Simulation summary

hexagonal strontium nickelate in P63/mmc, no. 194, external pressure of 6 GPa by rev-vdW-DF2 -> calculated smallest direct gap 1.261 eV